Calculated properties

Q: What does r2SCAN give for an O atom (bonded to 3 Ga; 3.70 Å from the defect) at an O vacancy (charge 0; the missing O was bonded to 1 In, 1 Ga and 1 Zn; nearest metals Ga at 1.6 Å, Zn at 1.8 Å, In at 2.5 Å, Zn at 3.2 Å and Ga at 3.3 Å) in amorphous 1:2:1 indium-gallium-zinc oxide (remark: not checked against measurements; a learned potential made the glass; with the core hole its sign may differ)?
A: The initial-state chemical shift of the O 1s binding energy from its mean in the defect-free film is 0.41 eV and the initial-state ΔBE(O 1s) vs. the same atom without the defect is -0.02 eV.

Q: What does r2SCAN+rVV10 give for a gain peak (mostly the umbrella of CH3 bonded to Si) in the infrared difference spectrum (after less before, reacting groups only, field normal to the surface, 20 cm-1 line width) of the step O-H* + SiMe3(NMe2) → O-SiMe3* + HNMe2 on hydroxylated hexagonal La2O3(0001) surface with 10.0 OH/nm² (1.2 nm² cell) (remark: not checked against measurements; one of several forms of this termination; the product may have lower forms)?
A: The increase in I_IR per cell, reported as one line of the same peak amplitude is 18 km/mol.